Calculated properties

In2AlAs3 [No. 156]
functional: GGA-PBEsol
remark: doubtful: the gap is so narrow that the bands may be crossed or inverted
calculated minimum direct energy gap: 0.099 eV

NaCsSe [No. 129]
functional: WC
remark: without LO-TO splitting
highest-frequency Γ mode without LO–TO splitting: 195 1/cm

KCo2SbAs [No. 107], uniaxially strained by -2.25% along [001]
functional: PBE+rVV10L
calculated electronic band gap: 0.00 eV

LuYAl2O6 [No. 123]
functional: GGA-PBEsol
directionally averaged hole effective mass (harmonic mean): 0.723 m_e

HgP4 [No. 14]
functional: r²SCAN
polycrystalline transverse sound velocity: 2.103 km/s
Debye temperature ΘD from the average sound velocity: 250.2 K

Mn6IrPt [P-6m2], +0.5% biaxial strain in the (0001) plane
functional: LDA
remark: doubtful: it includes the strain energy of another functional's geometry
strain energy per atom: 8.664 meV atom⁻¹

tetragonal SiS2 [I-42d]
functional: PET-MAD-S 1.6 (machine-learned potential)
remark: doubtful: it includes the strain energy of another functional's geometry
formation energy per atom: -0.76 eV/atom
experiment: SiS2 (Ibam): formation enthalpy -250.6 kJ/mol (298 K)

Au5Bi [No. 155], uniaxially strained by +1.6% along [1-100]
functional: PBE+D3
D(E) averaged from about 0.2 eV below to about 0.2 eV above EF: 0.243 states/eV per atom
strain energy per atom: 0.084 meV atom⁻¹
uniaxial stress σ (positive in tension): 0.021 GPa

ordered Hf0.75Zr0.25O2 [No. 111]
functional: HSE06@PBE
calculated electronic band gap: 6.41 eV

quadruple perovskite NaMn7O12 [No. 204]
functional: r²SCAN
magnetization M: 1.30 Bohr magnetons per atom

HfSnO4 [No. 14], uniaxially strained by +2% along [001]
functional: HSE06@PBE
calculated electronic band gap: 4.30 eV

ScB3P4 [No. 38]
functional: rVV10
average volume per atom: 17.6 Å³ per atom

WSeTe [No. 186], (0001) biaxial strain, ε = -1.5%
functional: PBE+D3(BJ)
calculated minimum direct energy gap: 1.325 eV

In5AlAs6 [No. 115], P = 6 GPa
functional: HSE06@PBE
calculated electronic band gap: 1.07 eV

SnPbHf2O6 [No. 38]
functional: vdW-DF
directionally averaged hole effective mass (harmonic mean): 0.641 m_e

Au4C3 [No. 166]
functional: LDA
remark: doubtful: it includes the strain energy of another functional's geometry
formation energy per atom: 1.68 eV/atom

antifluorite Mg2Pb, uniaxially strained by +2% along [110]
functional: GGA-PBEsol
theoretical density: 5.284 g/cm^3
⟨dNN⟩: 2.953 Å
shortest Mg–neighbor distance in the first coordination shell: 2.953 Å
d_max from Mg to its first coordination shell: 2.982 Å
average strain perpendicular to the loading direction: -0.504 %
experiment: unstrained Mg2Pb (antifluorite, Fm-3m): density 5.1 g/cm³

ScInSiGeO7 [No. 1]
functional: GGA-PBE
average volume per atom: 12.6 Å³ per atom

TiMoN [No. 5]
functional: GGA-PBEsol
theoretical density: 7.405 g/cm^3
⟨dNN⟩: 2.043 Å
unit-cell parameter a: 8.055 Å
b: 5.930 Å
unit cell dimension c: 5.928 Å
β (conventional cell): 90.61 °

ordered TiSi0.5Ge0.5 [No. 47]
functional: r²SCAN
unit-cell parameter a: 3.653 Å
b: 3.776 Å
unit cell dimension c: 4.424 Å
theoretical density: 5.346 g/cm^3
⟨dNN⟩: 2.627 Å

Te6O11Br2 [No. 63]
functional: MS2
calculated electronic band gap: 2.80 eV

h-WO3 [No. 191]
functional: GGA-PBEsol
remark: doubtful: it includes the strain energy of another functional's geometry
relative total energy (P-421m phase taken as zero): 32.82 meV atom⁻¹

ordered Ge0.75Si0.25O2 [No. 12], uniaxially strained by +1% along [001]
functional: GGA-PBE
directionally averaged hole effective mass (harmonic mean): 1.368 m_e
strain energy per atom: 0.507 meV atom⁻¹
uniaxial stress σ (positive in tension): 2.022 GPa

ordered W0.5Mo0.5O3 [No. 6], uniaxially strained by -2.4% along [010]
functional: rVV10
minimum optical phonon frequency ω_min at the Γ point (imaginary modes negative): 79.31 1/cm